crystal  symmetry  theory  remark  net magnetic moment μ [Bohr magnetons per atom]
Lu2Mg3O6  #12  PBE0  -  0.00
LiEu2YS4  #62  r²SCAN  the magnetic order is undecided  1.75
Ti9V15O56  #146  r2SCAN+U  the magnetic order is undecided  0.01
LiMg15Al2Te18  #2  r²SCAN  -  0.00
CdCl2-type nickelous iodide  #166  r²SCAN  -  0.00
diarsenic triselenide (As2Se3)  #146  r2SCAN+rVV10  -  0.00
Li2SrBr4  #2  r²SCAN  -  0.00
nickel trialuminide (NiAl3)  #12  r²SCAN  -  0.00
CsIr10Zn4Al4As2  #123  r²SCAN  -  0.00
In32GeBi30Te  #25  r2SCAN+rVV10  -  0.00
NaNi34Zn23GaGe5  Cmmm  r²SCAN  -  0.00
MoAuB2  #156  r²SCAN  -  0.00